Q: What does ωB97M-V//r2SCAN+rVV10 give for TiCl$_{4}$ on clean anatase TiO$_{2}$(101) (adsorbed without dissociation, 0.86/nm²) (remark: not checked against measurements)?
A: The E$_{slab}$+ads − E$_{slab}$ − E$_{ads}$,free is -1.74 eV.

Task: estimate the r2SCAN+rVV10 result for MeSO3H adsorbed on amorphous HfO2 with 6.7 OH per nm² (adsorbed without dissociation, 0.84/nm²) (remark: not checked against measurements; one small patch, and a learned potential made the glass; at best metastable, as a reacted form is lower in r2SCAN+rVV10).
Answer: E$_{slab}$+ads − E$_{slab}$ − E$_{ads}$,free -1.21 eV

Task: estimate the rev-vdW-DF2//r2SCAN+rVV10 result for TiCp(OMe)3 adsorbed on α-cristobalite SiO2(101) with 4.9 single silanols per nm² (adsorbed without dissociation, 0.61/nm²) (remark: the same calculation in r2SCAN+rVV10 missed its lab check).
Answer: E$_{slab}$+ads − E$_{slab}$ − E$_{ads}$,free -1.11 eV

Task: estimate the rev-vdW-DF2 result for MoO$_{2}$Cl adsorbed on the Mo(111) surface (remark: this method missed its lab check).
Answer: chemisorption or physisorption energy (negative if bound) -6.96 eV and formation energy relative to Mo(s), HCl(g), H$_{2}$O(g) and H$_{2}$(g) -5.18 eV

Q: What does HSE06-D3//r2SCAN+rVV10 give for HNEt2 adsorbed on hydroxylated α-Al2O3(0001), with 15.3 bridging OH per nm² (coverage 0.73 per nm², intact) (remark: not checked against measurements)?
A: The E$_{slab}$+ads − E$_{slab}$ − E$_{ads}$,free is -0.76 eV.

Q: What does vdW-DF2 give for BH$_{3}$ on clean Cu(111) (adsorbed without dissociation, 1.14/nm²) (remark: the same calculation in r2SCAN+rVV10 missed its lab check; counts from the monomer, though the vapour can be largely dimers)?
A: The E$_{slab}$+ads − E$_{slab}$ − E$_{ads}$,free is -0.58 eV.

Q: What does RPBE-D3//r2SCAN+rVV10 give for AlEt3 adsorbed on bare Si0.5Ge0.5(100), with buckled dimers (p(2×2)) (coverage 0.82 per nm², intact) (remark: the same calculation in r2SCAN+rVV10 missed its lab check; one random arrangement of the alloy; counts from the monomer, though the vapour can be largely dimers; at best metastable, as a reacted form is lower in r2SCAN+rVV10)?
A: The E$_{slab}$+ads − E$_{slab}$ − E$_{ads}$,free is -1.04 eV.

Task: estimate the r2SCAN+rVV10 result for SiMe3Cl adsorbed on GaN(0001), with NH2 on three in four of the top Ga atoms and NH3 on the rest (adsorbed without dissociation, 0.95/nm²) (remark: not checked against measurements; the slab has an unscreened polarization field).
Answer: E$_{slab}$+ads − E$_{slab}$ − E$_{ads}$,free -0.44 eV

Q: What does HSE06-D3//r2SCAN+rVV10 give for CO adsorbed on fluorinated monoclinic ZrO2(-111), with 18.0 F per nm² (coverage 0.75 per nm², intact) (remark: not checked against measurements; the surface is metastable, as it has a lower form)?
A: The E$_{slab}$+ads − E$_{slab}$ − E$_{ads}$,free is -0.37 eV.

Q: What does rev-vdW-DF2//r2SCAN+rVV10 give for HfCl$_{4}$ on non-hydrogen-terminated diamond(100)(2×1) with symmetric dimer rows (adsorbed without dissociation, 0.99/nm²) (remark: the same calculation in r2SCAN+rVV10 missed its lab check)?
A: The E$_{slab}$+ads − E$_{slab}$ − E$_{ads}$,free is -1.41 eV.

Task: estimate the rev-vdW-DF2//r2SCAN+rVV10 result for AlHMe2 adsorbed on β-Si3N4(0001) with 6.0 NH2 and 6.0 NH per nm² (coverage 0.67 per nm², intact) (remark: not checked against measurements; counts from the monomer, though the vapour can be largely dimers).
Answer: E$_{slab}$+ads − E$_{slab}$ − E$_{ads}$,free -1.45 eV

Task: estimate the RPBE//rev-vdW-DF2 result for C$_{6}$H$_{6}$/C54-TiSi$_{2}$(111) (Si-terminated, Si precoverage 18.4 nm⁻²) (slab cell with a surface area of 1.36 nm²) (remark: the same calculation in rev-vdW-DF2 missed its lab check on clean surfaces; the surface itself rearranges; the layer rearranges into a lower form than its reference; an adsorbed state may be short-lived; the layer is metastable).
Answer: chemisorption or physisorption energy (negative if bound) 0.42 eV

Q: What does RPBE-D3//r2SCAN+rVV10 give for CO on OH/H-terminated Si(100)-(2×1), one of each per dimer, with the OH groups all on one side of the dimer row (adsorbed without dissociation, 0.85/nm²) (remark: not checked against measurements; at best metastable, as a reacted form is lower in r2SCAN+rVV10)?
A: The E$_{slab}$+ads − E$_{slab}$ − E$_{ads}$,free is -0.20 eV.

Task: estimate the RPBE//rev-vdW-DF2 result for HCN on Si-terminated Mo$_{3}$Si(110) (remark: the same calculation in rev-vdW-DF2 missed its lab check).
Answer: chemisorption or physisorption energy (negative if bound) -0.67 eV and formation energy (gas-phase references: CH$_{4}$, NH$_{3}$, H$_{2}$) 2.53 eV

Task: estimate the optB88-vdW//rev-vdW-DF2 result for SiCl3OC(CH3)(CHC(CH3)(O)) adsorbed on Co/Si-terminated CoSi2(110) (remark: the same calculation in rev-vdW-DF2 missed its lab check; a lower, chelated state may have been missed).
Answer: chemisorption or physisorption energy (negative if bound) -1.92 eV and ΔE$_{f}$ (references: CH$_{4}$(g), H$_{2}$O(g), SiH$_{4}$(g), HCl(g), H$_{2}$(g)) 0.36 eV

Task: estimate the vdW-DF2 result for Hf(NMe2)4 adsorbed on bare NiSi(010), in the setting Pnma, whose b is the shortest axis (adsorbed without dissociation, 0.44/nm²) (remark: not checked against measurements; partly dissociated, with a bond stretched by over 18%; the thin slab distorts; the surface is metastable, as it has a lower form).
Answer: E$_{slab}$+ads − E$_{slab}$ − E$_{ads}$,free -1.83 eV